First-principles data

| Compound | System | Functional | Remark | W 4f7/2 core-electron binding energy (CEBE) from EF on a scale anchored to one measured line [eV] | Tungsten 4f7/2 core-electron binding energy shift (ΔCEBE) from the same level in the substrate [eV] |
|---|---|---|---|---|---|
| clean W(110) | surface W atom (bonded to 10 W, and to Ti of the adsorbate; 0.1 Å below the adsorbate-free surface's top heavy atom; W-W 2.63 to 3.27 Å, W-adsorbate Ti 3.26 Å) beside the adsorbed product of the step Ti(NMe2)4 → Ti(NMe2)3* + NMe2*, adsorbate coverage of 0.88 per nm² | RPBE ΔSCF on r2SCAN+rVV10 geometries | its lab check passed, but had no case like this; the product may have lower forms | 31.02 | -0.37 |